TiCo₄Cu₃ (space group I4/mmm, tetragonal), on the lattice of TiCo4Al3 by DFT (PBEsol) => average distance from each atom to its closest neighbor 2.445 Å, mean bond length between the Cu site and its 8 nearest neighbours 2.462 Å
ordered ScSi₁.₅Ge₀.₅ (space group R3̄m, rhombohedral), on the lattice of Sc2Al3Ge by r2SCAN meta-GGA => average distance from each atom to its closest neighbor 2.799 Å, mean bond length between the Si site and its 6 nearest neighbours 2.654 Å
Ba2Rh2Si (space group R-3m), on the lattice of Ba2Rh2Ga by r2SCAN meta-GGA => average distance from each atom to its closest neighbor 2.768 Å, mean bond length between the Si site and its 6 nearest neighbours 2.582 Å
SrMgAsBr (space group P4/nmm, tetragonal), on the lattice of BaMgAsBr by r2SCAN meta-GGA => average distance from each atom to its closest neighbor 2.937 Å, mean bond length between the Sr site and its 4 nearest neighbours 3.106 Å
Hf₅Cd (space group P4/mmm, tetragonal), +2% uniaxial strain along [100], other dimensions held by r2SCAN meta-GGA => average distance from each atom to its closest neighbor 3.132 Å, minimum first-shell distance around Hf 3.123 Å, first-shell Hf bond distance (max.) 3.224 Å
AlN (space group F-43m), +3.38% shear strain between [110] and [001] by r2SCAN meta-GGA => average distance from each atom to its closest neighbor 1.878 Å, minimum first-shell distance around N 1.878 Å, first-shell N bond distance (max.) 1.906 Å
Hg₂Ga₂S₃Se (space group Cm, monoclinic), on the lattice of In2Ga2S3Se by r2SCAN+rVV10 => average distance from each atom to its closest neighbor 2.334 Å, mean bond length between the Hg site and its 4 nearest neighbours 2.604 Å
PbLaS₂F (space group P4/nmm, tetragonal), on the lattice of BaLaS2F by HSE06 hybrid DFT => average distance from each atom to its closest neighbor 2.691 Å, mean bond length between the Pb site and its 4 nearest neighbours 2.584 Å
Ti₆Al₃CN₂ (space group C2/m, monoclinic), on the lattice of Hf6Al3CN2 by r2SCAN meta-GGA => average distance from each atom to its closest neighbor 2.385 Å, mean bond length between the Ti site and its 3 nearest neighbours 2.155 Å
Y₃Mg₂Al (space group P4/mmm, tetragonal), on the lattice of Y3Ag2Al by r2SCAN meta-GGA => average distance from each atom to its closest neighbor 3.118 Å, mean bond length between the Mg site and its 8 nearest neighbours 3.168 Å
CaTa₂O₆ (calcium metatantalate) (space group P4/mmm, tetragonal), on the lattice of SrTa2O6 by r2SCAN meta-GGA => average distance from each atom to its closest neighbor 2.049 Å, mean bond length between the Ca site and its 12 nearest neighbours 2.709 Å
Sb₄S₃SeTe₂ (space group R3m, rhombohedral), +3.6% shear strain between [11-20] and [1-100] by r2SCAN+D3(BJ) => average distance from each atom to its closest neighbor 2.775 Å, minimum first-shell distance around Sb 2.606 Å, first-shell Sb bond distance (max.) 3.151 Å
TaWMo2As4 (space group Pmm2), on the lattice of TaWMo2P4 by r2SCAN meta-GGA => average distance from each atom to its closest neighbor 2.467 Å, mean bond length between the As site and its 6 nearest neighbours 2.474 Å
GaAl₂B₂Sb₅ (space group R3m, rhombohedral), -1.5% uniaxial strain along [0001], other dimensions held by r2SCAN meta-GGA => average distance from each atom to its closest neighbor 2.436 Å, minimum first-shell distance around Ga 2.560 Å, first-shell Ga bond distance (max.) 2.595 Å
Ag₂Al₂STeSe₂ (space group C2, monoclinic), +1% biaxial strain in the (001) plane, other dimensions held by r2SCAN meta-GGA => average distance from each atom to its closest neighbor 2.432 Å, minimum first-shell distance around Ag 2.570 Å, first-shell Ag bond distance (max.) 2.800 Å
BaCa3Zn2 (space group P4mm), on the lattice of BaSr3Zn2 by DFT (PBEsol) => average distance from each atom to its closest neighbor 3.309 Å, first-shell ⟨d⟩ at the Ca site 3.635 Å
Ga5P4Sb (space group Imm2), +1% biaxial strain in the (100) plane, other dimensions held by HSE06 hybrid DFT => average distance from each atom to its closest neighbor 2.410 Å, minimum first-shell distance around Sb 2.578 Å, first-shell Sb bond distance (max.) 2.637 Å
Ir₂PtNi (space group I4̄m2, tetragonal), on the lattice of Ir2CoNi by r2SCAN meta-GGA => average distance from each atom to its closest neighbor 2.561 Å, mean bond length between the Pt site and its 12 nearest neighbours 2.590 Å
BaCaPBr (space group R3m, rhombohedral), on the lattice of BaCaPCl by r2SCAN meta-GGA => average distance from each atom to its closest neighbor 3.002 Å, mean bond length between the Br site and its 6 nearest neighbours 3.286 Å
HgCd₃S₂Te₂ (space group P3m1, trigonal), on the lattice of HgZn3S2Te2 by r2SCAN meta-GGA => average distance from each atom to its closest neighbor 2.491 Å, mean bond length between the Cd site and its 4 nearest neighbours 2.543 Å
InGa₆As₅Sb₂ (space group Imm2, orthorhombic), +2% biaxial strain in the (001) plane, other dimensions held by r2SCAN meta-GGA => average distance from each atom to its closest neighbor 2.555 Å, minimum first-shell distance around As 2.517 Å, first-shell As bond distance (max.) 2.649 Å
NiTa₇ (space group P4/mmm, tetragonal), on the lattice of TiTa7 by r2SCAN meta-GGA => average distance from each atom to its closest neighbor 2.845 Å, mean bond length between the Ni site and its 8 nearest neighbours 2.835 Å
HgO (mercuric oxide) (space group I4/m, tetragonal), on the lattice of CdO by r2SCAN meta-GGA => average distance from each atom to its closest neighbor 2.030 Å, mean bond length between the Hg site and its 4 nearest neighbours 2.285 Å
B1 indium nitride, +4.5% shear strain between [110] and [001] by HSE06 hybrid DFT => average distance from each atom to its closest neighbor 2.320 Å, minimum first-shell distance around N 2.320 Å, first-shell N bond distance (max.) 2.320 Å
Sr₄Mg₂BiAsSb₂ (space group Pm, monoclinic), on the lattice of Ba4Mg2BiAsSb2 by DFT (PBEsol) => average distance from each atom to its closest neighbor 3.022 Å, first-shell ⟨d⟩ at the Sr site 3.657 Å
V₄GaSnC₂ (space group P6̄m2, hexagonal), on the lattice of V4GaGeC2 by r2SCAN meta-GGA => average distance from each atom to its closest neighbor 2.170 Å, mean bond length between the Sn site and its 12 nearest neighbours 2.852 Å
Lu₄N₂S₂Se (space group C2/m, monoclinic), on the lattice of Y4N2S2Se by HSE06 hybrid DFT => average distance from each atom to its closest neighbor 2.354 Å, first-shell ⟨d⟩ at the Lu site 2.232 Å
Cu₂Al₂Te₃S (space group C2, monoclinic), on the lattice of Cu2Ga2Te3S by DFT (PBEsol) => average distance from each atom to its closest neighbor 2.389 Å, mean bond length between the Al site and its 4 nearest neighbours 2.547 Å
Ga3Al3B2As8 (space group R3m), on the lattice of Ga3Al3B2P8 by r2SCAN meta-GGA => average distance from each atom to its closest neighbor 2.233 Å, first-shell ⟨d⟩ at the As site 2.285 Å
rutile ruthenium dioxide, +1.8% shear strain between [110] and [001] by r2SCAN meta-GGA => average distance from each atom to its closest neighbor 1.935 Å, minimum first-shell distance around O 1.935 Å, first-shell O bond distance (max.) 1.991 Å
Hg6ZnS2Se5 (space group R3m), +3.38% shear strain between [0001] and [1-100] by r2SCAN meta-GGA => average distance from each atom to its closest neighbor 2.577 Å, minimum first-shell distance around Zn 2.448 Å, first-shell Zn bond distance (max.) 2.554 Å
Ti3N (space group Cmmm), on the lattice of Ti3O by r2SCAN meta-GGA => average distance from each atom to its closest neighbor 2.056 Å, mean bond length between the N site and its 6 nearest neighbours 2.075 Å